Formula; Symmetry; Case; Theory; Surface energy per unit area [J/m²]
(110) ordered Hf0.5Ti0.5Te2 surface; Imma, #74; thickness t = 8.3 Å; PBEsol; 0.44
(110) SrZrPd2 surface; P4/mmm, #123; thickness t = 9.6 Å; MACE-MPA-0 (machine-learned potential); 0.72
(110) SrCa4Mg surface; P4/mmm, #123; thickness t = 8.5 Å; r2SCAN; 0.50
Ca2ZrO4; Pbam; (010) surface, 9.8 Å film; r2SCAN; 1.26